First-principles data

A surface Si atom (bonded to 2 O and C, and to O of the adsorbate; 1.8 Å below the adsorbate-free surface's top heavy atom) beside reacted atomic O (turned into CH3O (with CH3 from the slab, on Si)) on CH3-functionalized a-SiO2 with 4.1 Si-CH3 sites per nm² (at a coverage of 0.69/nm²) was studied in HSE06 ΔSCF on r2SCAN+rVV10 geometries (remark: its lab check passed, but had no case like this; one small patch, and a learned potential made the glass; other products may be lower), where its Si 2p3/2 binding energy (referenced to the vacuum level of the adsorbate-free surface, calibrated to one measured line) equals 107.11 eV and its XPS chemical shift of Si 2p3/2 from the substrate component equals -0.99 eV.

A surface Si atom (bonded to 3 Si, and to Cl of the adsorbate; 0.3 Å below the adsorbate-free surface's top heavy atom) beside reacted SiMe2Cl2 (split into C2H6ClSi (on Si) and Cl (on Si)) on bare Si(100), with buckled dimers (p(2×2)) (coverage 0.85 per nm²) was studied in PBEsol ΔSCF on r2SCAN+rVV10 geometries (remark: its lab check passed, but had no case like this; other products may be lower), where its Si 2p3/2 binding energy (referenced to the vacuum level of the adsorbate-free surface, calibrated to one measured line) equals 105.12 eV and its XPS chemical shift of Si 2p3/2 from the substrate component equals 0.78 eV.

A surface Si atom (bonded to 2 Si and 3 Ti, and to O of the adsorbate; 0.1 Å below the adsorbate-free surface's top heavy atom) beside reacted H2O2 (split into OH (on Ti) and OH (on Si and Ti)) on clean C54 TiSi2(001) surface (at a coverage of 0.64/nm²) was studied in r2SCAN ΔSCF on r2SCAN+rVV10 geometries (remark: its lab check passed, but had no case like this; the thin slab distorts; the surface is metastable, as it has a lower form; other products may be lower), where its Si 2p3/2 binding energy (referenced to the Fermi level, calibrated to one measured line) equals 99.98 eV, its XPS chemical shift of Si 2p3/2 from the substrate component equals 1.01 eV, its initial-state component of the Si 2p3/2 binding energy shift with respect to the substrate line equals 0.93 eV and its ΔBE_final(Si 2p3/2) vs. substrate peak equals 0.08 eV.

A surface Si atom (bonded to 3 Co and 2 Si, and to O of the adsorbate; level with the adsorbate-free surface's top heavy atom) beside reacted HCOOH (split into OH (on Si) and CHO (on Co and Si)) on clean Si-Co-Si trilayer-terminated CoSi2(111) (at a coverage of 0.91/nm²) was studied in PBEsol ΔSCF on r2SCAN+rVV10 geometries (remark: its lab check passed, but had no case like this; other products may be lower), where its Si 2p3/2 binding energy (referenced to the Fermi level, calibrated to one measured line) equals 99.83 eV and its XPS chemical shift of Si 2p3/2 from the substrate component equals 0.25 eV.

A Si atom (bonded to H and 3 C) of intact adsorbed SiHMe3 on bare α-Al2O3(0001) (coverage 0.73 per nm²) was studied in PBEsol ΔSCF on r2SCAN+rVV10 geometries (remark: its lab check passed, but had no case like this; at best metastable, as a reacted form is lower), where its Si 2p3/2 binding energy (referenced to the vacuum level of the adsorbate-free surface, calibrated to one measured line) equals 106.29 eV.

Within r2SCAN ΔSCF on r2SCAN+rVV10 geometries, a surface Si atom (bonded to 4 Ni and Si, and to F of the adsorbate; 0.1 Å above the adsorbate-free surface's top heavy atom) beside reacted CF3 (split into CF2 (on Si) and F (on Si)) on clean NiSi(010) (Pnma setting, b the shortest axis) (at a coverage of 0.89/nm²) (remark: its lab check passed, but had no case like this; the thin slab distorts; the surface is metastable, as it has a lower form; other products may be lower) is found to have a Si 2p3/2 binding energy (referenced to the Fermi level, calibrated to one measured line) of 99.97 eV, a XPS chemical shift of Si 2p3/2 from the substrate component of 0.40 eV, an initial-state component of the Si 2p3/2 binding energy shift with respect to the substrate line of 0.13 eV and a ΔBE_final(Si 2p3/2) vs. substrate peak of 0.27 eV.

Within PBEsol ΔSCF on r2SCAN+rVV10 geometries, a surface Si atom (bonded to 3 N, and to Cl of the adsorbate; 0.4 Å above the adsorbate-free surface's top heavy atom; Si-N 1.71 to 1.72 Å, Si-adsorbate Cl 2.06 Å; one of 2 alike) beside reacted HfCl4 (split into Cl2Hf (on N and Si) and 2 × Cl (on Si)) on bare (10-10) face of beta-Si3N4 (at a coverage of 0.76/nm²) (remark: its lab check passed, but had no case like this; other products may be lower) is found to have a Si 2p3/2 binding energy (referenced to the vacuum level of the adsorbate-free surface, calibrated to one measured line) of 107.94 eV and a XPS chemical shift of Si 2p3/2 from the substrate component of 0.67 eV.

A surface Si atom (bonded to Si and 2 Ge, and to O of the adsorbate; level with the adsorbate-free surface's top heavy atom) beside reacted EtCOOH (turned into C3H7O2 (with H from the slab, on Si)) on Si0.5Ge0.5(100)-(2×1), with one H on each dimer atom (coverage 0.82 per nm²) was studied in HSE06 ΔSCF on r2SCAN+rVV10 geometries (remark: one random arrangement of the alloy; other products may be lower), where its Si 2p3/2 binding energy (referenced to the vacuum level of the adsorbate-free surface, calibrated to one measured line) equals 104.83 eV and its XPS chemical shift of Si 2p3/2 from the substrate component equals 0.83 eV.

A Si atom (bonded to 4 I, and to Al of the surface) of intact adsorbed SiI4 on clean (110)-oriented RuAl surface (at a coverage of 1.00/nm²) was studied in RPBE ΔSCF on r2SCAN+rVV10 geometries (remark: its lab check passed, but had no case like this; at best metastable, as a reacted form is lower), where its Si 2p3/2 binding energy (referenced to the Fermi level, calibrated to one measured line) equals 100.40 eV.